Simulation summary

With r2SCAN meta-GGA, we obtain for Ti2CuSb3 [#115] a field gradient Vzz (Ti) of -0.65 ×10²¹ V/m², a field gradient's asymmetry (Ti) of 0.63, a quadrupole coupling size (Ti) of 3.86 MHz, a highest NQR line (Ti) of 0.793 MHz, a field gradient Vzz (Cu) of 1.92 ×10²¹ V/m² and a field gradient's asymmetry (Cu) of 0.00.

With r2SCAN meta-GGA, we obtain for LiCd2IO6 [#148] a field gradient Vzz (Li) of -0.006 ×10²¹ V/m², a field gradient's asymmetry (Li) of 0.00, a quadrupole coupling size (Li) of 0.0061 MHz, a highest NQR line (Li) of 0.0031 MHz, a field gradient Vzz (Cd) of 14.2 ×10²¹ V/m² and a field gradient's asymmetry (Cd) of 0.00.

With r2SCAN meta-GGA, we obtain for Ca3Ni6SiB2 [#166] a field gradient Vzz (Ni) of -1.57 ×10²¹ V/m², a field gradient's asymmetry (Ni) of 0.66, a quadrupole coupling size (Ni) of 6.14 MHz, a highest NQR line (Ni) of 3.28 MHz, a field gradient Vzz (Si) of 1.37 ×10²¹ V/m² and a field gradient's asymmetry (Si) of 0.00.

With r²SCAN+rVV10, we obtain for C8H10CuN8O6 [#2] a field gradient Vzz (Cu) of -6.86 ×10²¹ V/m², a field gradient's asymmetry (Cu) of 0.87, a quadrupole coupling size (Cu) of 36.5 MHz and a highest NQR line (Cu) of 20.4 MHz.

Calculations on CsFeIrO6 [#149] with r²SCAN+U yield a field gradient Vzz (O) of 9.12 ×10²¹ V/m², a field gradient's asymmetry (O) of 0.53, a quadrupole coupling size (O) of 5.65 MHz and a highest NQR line (O) of 1.62 MHz.

Calculations on BaMn2Sn2 [I4/mmm] with r2SCAN meta-GGA yield a field gradient Vzz (Ba) of 1.06 ×10²¹ V/m², a field gradient's asymmetry (Ba) of 0.00, a quadrupole coupling size (Ba) of 6.03 MHz, a highest NQR line (Ba) of 3.01 MHz, a field gradient Vzz (Mn) of 0.28 ×10²¹ V/m² and a field gradient's asymmetry (Mn) of 0.00.

Calculations on Tl2Mn3Te6 [#12] with r²SCAN+rVV10 yield a field gradient Vzz (Tl) of -8.26 ×10²¹ V/m² and a field gradient's asymmetry (Tl) of 0.08.

Calculations on TmCrO4 [I4122] with r²SCAN+U yield a field gradient Vzz (Cr) of 10.8 ×10²¹ V/m², a field gradient's asymmetry (Cr) of 0.40, a quadrupole coupling size (Cr) of 39.0 MHz, a highest NQR line (Cr) of 20.0 MHz, a field gradient Vzz (O) of -4.18 ×10²¹ V/m² and a field gradient's asymmetry (O) of 1.

Calculations on TlSr2RuO6 [C2/m] with r2SCAN meta-GGA yield a field gradient Vzz (Ru) of -0.55 ×10²¹ V/m², a field gradient's asymmetry (Ru) of 0.71, a quadrupole coupling size (Ru) of 6.07 MHz and a highest NQR line (Ru) of 1.68 MHz.

With r2SCAN meta-GGA, we obtain for Ba8Ag2Ge [#8] a field gradient Vzz (Ag) of -7.18 ×10²¹ V/m², a field gradient's asymmetry (Ag) of 0.63, a field gradient Vzz (Ge) of 2.77 ×10²¹ V/m², a field gradient's asymmetry (Ge) of 0.41, a quadrupole coupling size (Ge) of 13.1 MHz and a highest NQR line (Ge) of 2.16 MHz.

With r2SCAN meta-GGA, we obtain for V4WMn3 [#123] a field gradient Vzz (W) of 16.5 ×10²¹ V/m² and a field gradient's asymmetry (W) of 0.00.

With r2SCAN meta-GGA, we obtain for YIn2CrS6 [R3] a field gradient Vzz (Y) of 0.63 ×10²¹ V/m², a field gradient's asymmetry (Y) of 0.03, a field gradient Vzz (Cr) of 0.032 ×10²¹ V/m², a field gradient's asymmetry (Cr) of 0.66, a quadrupole coupling size (Cr) of 0.118 MHz and a highest NQR line (Cr) of 0.063 MHz.

Calculations on strontium tetrafluoroborate (Sr(BF4)2) [#12] with r2SCAN meta-GGA yield a field gradient Vzz (Sr) of -6.43 ×10²¹ V/m², a field gradient's asymmetry (Sr) of 0.37, a quadrupole coupling size (Sr) of 47.4 MHz, a highest NQR line (Sr) of 7.82 MHz, a field gradient Vzz (B) of 0.083 ×10²¹ V/m² and a field gradient's asymmetry (B) of 0.32.

With r2SCAN meta-GGA, we obtain for Zn2InCr3S8 [#166] a field gradient Vzz (Zn) of 0.086 ×10²¹ V/m², a field gradient's asymmetry (Zn) of 0.00, a quadrupole coupling size (Zn) of 0.253 MHz, a highest NQR line (Zn) of 0.076 MHz, a field gradient Vzz (In) of -1.61 ×10²¹ V/m² and a field gradient's asymmetry (In) of 0.00.

With r2SCAN meta-GGA, we obtain for Ca2Pt3GaGe4 [#115] a field gradient Vzz (Ca) of 1.27 ×10²¹ V/m², a field gradient's asymmetry (Ca) of 0.42, a quadrupole coupling size (Ca) of 1.25 MHz, a highest NQR line (Ca) of 0.263 MHz, a field gradient Vzz (Ga) of -5.32 ×10²¹ V/m² and a field gradient's asymmetry (Ga) of 0.00.

Calculations on NbRhIrIn [I-4m2] with r2SCAN meta-GGA yield a field gradient Vzz (In) of 4.14 ×10²¹ V/m², a field gradient's asymmetry (In) of 0.00, a quadrupole coupling size (In) of 77.4 MHz and a highest NQR line (In) of 12.9 MHz.

With r²SCAN+U+rVV10, we obtain for Hg3VS2F6 [#12] a field gradient Vzz (V) of 7.44 ×10²¹ V/m², a field gradient's asymmetry (V) of 0.04, a quadrupole coupling size (V) of 9.36 MHz, a highest NQR line (V) of 2.01 MHz, a field gradient Vzz (S) of -7.36 ×10²¹ V/m² and a field gradient's asymmetry (S) of 0.13.

Calculations on Ba3CuSb2O9 [#12] with r²SCAN+U yield a field gradient Vzz (Cu) of 25.5 ×10²¹ V/m², a field gradient's asymmetry (Cu) of 0.09, a quadrupole coupling size (Cu) of 136 MHz, a highest NQR line (Cu) of 67.8 MHz, a field gradient Vzz (Sb) of 5.08 ×10²¹ V/m² and a field gradient's asymmetry (Sb) of 0.98.

With r2SCAN meta-GGA, we obtain for Mg8Rh2In [#12] a field gradient Vzz (In) of -2.86 ×10²¹ V/m², a field gradient's asymmetry (In) of 0.00, a quadrupole coupling size (In) of 53.4 MHz and a highest NQR line (In) of 8.89 MHz.

Calculations on Ta2NbSi6 [#21] with r2SCAN meta-GGA yield a field gradient Vzz (Ta) of 6.77 ×10²¹ V/m², a field gradient's asymmetry (Ta) of 0.84, a quadrupole coupling size (Ta) of 519 MHz, a highest NQR line (Ta) of 103 MHz, a field gradient Vzz (Nb) of -2.64 ×10²¹ V/m² and a field gradient's asymmetry (Nb) of 0.89.

With r2SCAN meta-GGA, we obtain for CaPtCuGa2 [#119] a field gradient Vzz (Ca) of -0.90 ×10²¹ V/m², a field gradient's asymmetry (Ca) of 0.00, a quadrupole coupling size (Ca) of 0.889 MHz, a highest NQR line (Ca) of 0.190 MHz, a field gradient Vzz (Cu) of 1.57 ×10²¹ V/m² and a field gradient's asymmetry (Cu) of 0.00.

With r2SCAN meta-GGA, we obtain for SbP2O7 [#4] a field gradient Vzz (Sb) of 3.15 ×10²¹ V/m², a field gradient's asymmetry (Sb) of 0.77, a quadrupole coupling size (Sb) of 41.4 MHz and a highest NQR line (Sb) of 11.4 MHz.

With r²SCAN+rVV10, we obtain for CuGe2Se4 [#111] a field gradient Vzz (Cu) of -1.91 ×10²¹ V/m², a field gradient's asymmetry (Cu) of 0.00, a quadrupole coupling size (Cu) of 10.1 MHz, a highest NQR line (Cu) of 5.07 MHz, a field gradient Vzz (Ge) of -0.83 ×10²¹ V/m² and a field gradient's asymmetry (Ge) of 0.09.

With r2SCAN meta-GGA, we obtain for Ba2MgPd4Sn3 [#115] a field gradient Vzz (Ba) of -3.02 ×10²¹ V/m², a field gradient's asymmetry (Ba) of 0.21, a quadrupole coupling size (Ba) of 17.2 MHz, a highest NQR line (Ba) of 8.68 MHz, a field gradient Vzz (Mg) of 1.36 ×10²¹ V/m² and a field gradient's asymmetry (Mg) of 0.00.

With r2SCAN meta-GGA, we obtain for BiU3N4 [#123] a field gradient Vzz (Bi) of -39.9 ×10²¹ V/m², a field gradient's asymmetry (Bi) of 0.00, a quadrupole coupling size (Bi) of 407 MHz, a highest NQR line (Bi) of 67.8 MHz, a field gradient Vzz (N) of -0.88 ×10²¹ V/m² and a field gradient's asymmetry (N) of 0.45.

With r²SCAN+rVV10, we obtain for K2HgPt(CN)6·2H2O [#14] a field gradient Vzz (K) of -1.71 ×10²¹ V/m², a field gradient's asymmetry (K) of 0.74, a quadrupole coupling size (K) of 2.49 MHz, a highest NQR line (K) of 1.35 MHz, a field gradient Vzz (O) of -14.5 ×10²¹ V/m² and a field gradient's asymmetry (O) of 0.81.

With r²SCAN+rVV10, we obtain for CaLa2Te2 [P4/mbm] a field gradient Vzz (Ca) of -3.07 ×10²¹ V/m², a field gradient's asymmetry (Ca) of 0.01, a quadrupole coupling size (Ca) of 3.03 MHz, a highest NQR line (Ca) of 0.648 MHz, a field gradient Vzz (La) of 6.17 ×10²¹ V/m² and a field gradient's asymmetry (La) of 0.92.

With r2SCAN meta-GGA, we obtain for cesium nickel ferrocyanide (Cs2NiFe(CN)6) [#225] a field gradient Vzz (Cs) of 0.00 ×10²¹ V/m², a field gradient Vzz (Ni) of 0.00 ×10²¹ V/m², a field gradient Vzz (Fe) of 0.00 ×10²¹ V/m², a field gradient Vzz (C) of -5.98 ×10²¹ V/m², a field gradient's asymmetry (C) of 0.00 and a field gradient Vzz (N) of -5.30 ×10²¹ V/m².

With r²SCAN+rVV10, we obtain for C4H8N3O3P [#4] a field gradient Vzz (P) of 3.93 ×10²¹ V/m² and a field gradient's asymmetry (P) of 0.11.

Calculations on NaAgMgI4 [Imma] with r²SCAN+rVV10 yield a field gradient Vzz (Na) of 0.33 ×10²¹ V/m², a field gradient's asymmetry (Na) of 0.34, a quadrupole coupling size (Na) of 0.823 MHz, a highest NQR line (Na) of 0.419 MHz, a field gradient Vzz (Ag) of 0.87 ×10²¹ V/m² and a field gradient's asymmetry (Ag) of 0.57.

With r²SCAN+rVV10, we obtain for Li2BaGeTeSe3 [#8] a field gradient Vzz (Li) of 0.151 ×10²¹ V/m², a field gradient's asymmetry (Li) of 0.17, a quadrupole coupling size (Li) of 0.146 MHz, a highest NQR line (Li) of 0.073 MHz, a field gradient Vzz (Ba) of -2.28 ×10²¹ V/m² and a field gradient's asymmetry (Ba) of 0.47.

With r²SCAN+rVV10, we obtain for Cs2LiScI6 [#164] a field gradient Vzz (Cs) of 2.04 ×10²¹ V/m², a field gradient's asymmetry (Cs) of 0.00, a quadrupole coupling size (Cs) of 0.169 MHz, a highest NQR line (Cs) of 0.036 MHz, a field gradient Vzz (Li) of 0.015 ×10²¹ V/m² and a field gradient's asymmetry (Li) of 0.00.